water-induced Si-C bond scission in the Si(OH)3-CH2Si(OH)3 cluster model of SiC or SiCO in aqueous solution, 3 further explicit waters, in pure water, associative path by LC-ωPBE-D3(BJ)/SMD//B3LYP-D4 (remark: this method missed its lab check; in ωB97M-V/SMD it lies below a neighboring minimum, so is no barrier from that side) → Gibbs energy of the first transition state relative to the separated reactants (Si-O forms and 2 H transfers, 25 °C) 93.5 kJ/mol
amorphous Ta3N5, one Ar atom by r²SCAN+rVV10 (remark: not checked against measurements; a learned potential made the glass; in some cells counted from a lower form of the glass) → solution energy at the lowest site (from the free gas, negative if bound, median over 5 cells) 1.40 eV, solution energy at the lowest site with zero-point energy (from the free gas, negative if bound, median over 5 cells) 1.43 eV
second intermediate (Int2) in aqueous F⁻ cleavage of the Si-Si bond in the Si(SiH3)F2-SiH3 silicon cluster model, 2 further explicit waters, etchant at 1 mol/L, associative path; at this point: with the bond broken and a new group on the center by B3LYP-D4/C-PCM → Si-Si distance (bond to the leaving group) 4.319 Å, Si-O distance (new bond) 1.963 Å, angle between the new bond and the bond to the leaving group 85 degrees
(CH3)3CNH2* → CH3C(CH2)(CH3)NH2* + H* on Rh(111) already carrying 7.9 × 10¹⁴ CO/cm², 1.01 nm² cell by harmonic transition-state theory on r²SCAN+rVV10//rev-vdW-DF2 (remark: the same calculation in rev-vdW-DF2 missed its lab check on clean surfaces' barriers; any barrier to entering the layer is left out; the slab's lower magnetic state isn't used; may be too fast, as any rise to the separated fragments isn't counted) → log10 of the reaction probability per collision from the gas (300 °C, if the layer doesn't block it) 0.0
β-Si3N4(0001) with surface densities of 6.0 nm⁻² for NH2 and 6.0 nm⁻² for NH, band of the scissor of NH2 bonded to Si (7 modes per cell) at the reacting site before the step N-H* + HfI4 → N-HfI3* + HI, 1.5 nm² cell by rev-vdW-DF2 (remark: not checked against measurements) → infrared intensity (per cell, field normal to the surface) 210 km/mol
decomposition of surface-bound NHNH to 2 surface-bound NH fragments on the Pt(111) facet by r²SCAN+rVV10//rev-vdW-DF2 (remark: not checked against measurements) → reaction energy (each species adsorbed separately) -1.48 eV
amorphous Al2O3 with 7.2 OH per nm², C atom (in a molecule with no bond to the surface; bonded to 2 F and C; one of 2 alike) of intact adsorbed hexafluorobutadiene, coverage 0.90 per nm² by r²SCAN ΔSCF on r²SCAN+rVV10 geometries (remark: not checked against measurements; one small patch, and a learned potential made the glass; the surface is metastable, as it has a lower form) → core-level C 1s binding-energy shift (relative to C bonded to 2 F and C in gaseous C4F6) -0.92 eV, initial-state part of the C 1s shift (relative to C bonded to 2 F and C in gaseous C4F6) -0.14 eV, final-state (screening) part of the C 1s shift (relative to C bonded to 2 F and C in gaseous C4F6) -0.78 eV
α-cristobalite SiO2(101) with 4.9 single silanols per nm², band of the Mo-O stretch of O bonded to Mo and Si (mixed with the Si-O stretch of O bonded to Mo and Si; one mode per cell) at the reacting site before the step O-MoCl4* + H2S → O-MoCl3(SH)* + HCl (earlier: MoCl5 binds at O-H and loses Cl as HCl), 1.6 nm² cell by rev-vdW-DF2 (remark: such values missed their lab check in r2SCAN+rVV10) → harmonic wavenumber 923 cm-1
amorphous In-Ga-Zn oxide (In:Ga:Zn = 2:1:3), Ga atom (with a share of the trapped electrons; neighbours O at 1.88, 1.93 and 1.96 Å; nearest metal Zn at 2.65 Å; 1.74 Å from the defect) at an O vacancy holding one H (charge -1; as H on metal; the missing O was bonded to 1 In, 1 Ga and 1 Zn; nearest metals Zn at 1.7 Å, Ga at 1.7 Å, In at 2.3 Å, In at 2.8 Å and Zn at 3.2 Å) by HSE06 on r²SCAN geometries (remark: such values missed their lab check; a learned potential made the glass; it may ionize in a larger cell; metals trap two of the electrons, and in HSE06 such forms are almost never as stable as charge +1) → quadrupole coupling C_Q of ⁷¹Ga -21.9 MHz, field-gradient asymmetry η 0.59
indium gallium oxide (amorphous, 2 In per 1 Ga), O atom (bonded to 1 In and 2 Ga; to 2 In and 2 Ga without the defect; 2.84 Å from the defect) at an O vacancy (charge +2; the missing O was bonded to 1 In and 2 Ga; nearest metals Ga at 2.1 Å, In at 2.2 Å, Ga at 2.6 Å, Ga at 2.8 Å and In at 3.6 Å) by HSE06 on r²SCAN geometries (remark: such values missed their lab check; a learned potential made the glass; includes a lasting rearrangement of the glass) → quadrupole coupling C_Q of ¹⁷O 5.17 MHz
bare Al(111), ordered monolayer of the phosphonic acid C7H9O3P (R-PO(OH)2 → RPO3H* + ½ H2, R = benzyl) by optB88-vdW on rev-vdW-DF2 geometries (remark: this kind of calculation missed its lab check) → packing density with the lowest energy per molecule (out of 3.63, 4.15 and 4.84) 3.63 molecules/nm²
gaseous GeH(NMe2)2, name: bis(dimethylamido)hydridogermanium by G0W0@ωB97X-D3(BJ)//ωB97X-D3(BJ) (remark: not checked against measurements) → binding energy of occupied level 7 (counted from the highest, with levels of like energy grouped) 11.7 eV, binding energy of occupied level 8 (counted from the highest, with levels of like energy grouped) 11.9 eV, binding energy of occupied level 9 (counted from the highest, with levels of like energy grouped) 13.1 eV, binding energy of occupied level 10 (counted from the highest, with levels of like energy grouped) 13.8 eV, binding energy of occupied level 11 (counted from the highest, with levels of like energy grouped) 14.3 eV, binding energy of occupied level 12 (counted from the highest, with levels of like energy grouped) 14.9 eV